Computed values

* tetragonal ordered TaW0.5Mo1.5N2 [P4mm], (110) surface plane, t_film = 8.5 Å: PBEsol theoretical VBM–CBM gap 0.00 eV
* α-UCdO4, Ga_Cd, sublattice concentration 1/4: r2SCAN net spin magnetic moment per cell 1.001 μB, max. atomic spin moment ms 0.354 μB
* SrPd2In [P63/mmc], neutral Ar interstitial, 32-atom cell, from the pure elements: r2SCAN defect formation enthalpy ΔHf 2.35 eV
* rhombohedral CsAcSSe [R3m], (11-20) surface plane, t_film = 6.7 Å: HSE06 theoretical VBM–CBM gap 2.67 eV
* NaMnSi2O6 pyroxene, (110) surface plane, t_film = 12.6 Å: HSE06 net magnetization 0.40 μ_B/atom
* tetragonal Mn2Fe3Pt2Ni3 [P4mm], (110) surface plane, t_film = 7.3 Å: HSEsol (remark: not the ground state) net magnetization 2.15 μ_B/atom
* cubic Cs2SiH6 [Fm-3m], Al_Si, sublattice concentration 1/8: r²SCAN+D3(BJ) theoretical largest Eg near the Fermi energy 2.709 eV, theoretical energy gap between occupied and unoccupied states 0.000 eV
* BeZnSe2, (010)-oriented slab, roughly 8 Å in thickness, corresponding to a {110} face of the cubic parent: LDA+SOC IP 5.84 eV
* orthorhombic Li4CuNBr2 [Immm], S_Br, sublattice concentration 1/10: MACE-MPA-0 (machine-learned potential) substitutional energy 0.22 eV
* Y4ZnC2Bi [P-6m2], (11-20) surface, 3.6 Å film: PBEsol workfunction 2.47 eV
* monoclinic Na2CN2 [C2/m], (010) surface plane, t_film = 19.8 Å: r2SCAN surface energy σ 0.35 J/m²
* tetragonal Sr3Rh4Bi4 [I-42m]: BEEF-vdW DOS near EF (about ±0.4 eV) 0.746 states/eV per atom, spin polarization near EF 5.73 %, max. atomic spin moment ms 0.274 μB